HSE06 gives K2C2 [I41/acd] a computed least direct gap of 4.54 eV and a computed band gap with spin-orbit coupling of 4.52 eV.
r²SCAN gives PtBe12 [I4/mmm] a shear modulus of 86.8 GPa, a Young's modulus of 215 GPa, a Poisson ratio of 0.24, a density of 4.61 g/cm³, a hydrostatic bulk modulus of 138 GPa and a universal anisotropy index of 2.0. Experimentally, it has a density of 4.521 g/cm³ (X-ray density).
r2SCAN+U predicts that MnMgO2 [P21/m, No. 11] has a computed band gap of 2.84 eV.
r2SCAN+rVV10 shifted to the HSE06 gap predicts that C9H10O3 [P21, No. 4] has a refractive index at 589 nm (at 34° from c) of 1.68, a refractive index at 589 nm (along b) of 1.69 and a refractive index at 589 nm (at 32° from a) of 1.78.